DFT results

With rev-vdW-DF2, we obtain for cyclo[CCHCH(O)CHCH] adsorbed on Ir(211) (remark: this method missed its lab check) a formation energy relative to H2O(g), CH4(g) and H2(g) of 4.99 eV.
Calculations on Cl on O's site in amorphous InGaZnO4 (at an O site originally bonded to Ga at 1.83 Å, Ga at 1.85 Å, Zn at 1.96 Å) with HSE06 (relaxed in HSE06) (remark: a learned potential made the glass; not checked against measurements; one site in one model; the ion has left its site, so it's more like an interstitial near a neutral vacancy) yield a (+/-) defect level below the bottom of the conduction band of -0.72 eV.
With rev-vdW-DF2//r2SCAN+rVV10, we obtain for the reaction N2H4 → NHNH2* + H* (dissociative adsorption) on Mo(110), with half a layer of O in threefold hollows (2×1) (1.12 nm² cell) (remark: r2SCAN+rVV10 missed its lab check on barriers) a forward reaction barrier from the adsorbed state of 0.61 eV, a relative energy of the transition state (zero = separated reactants) of -0.96 eV and a reverse reaction barrier of 0.70 eV.
Calculations on the step Ta(CH3O)2* + H* → Ta(CH3O)* + CH3OH* on Al3Ta(110) with Al termination with rev-vdW-DF2 (remark: this method puts whole depositions too far uphill) yield a reaction energy with each species adsorbed separately of 1.08 eV.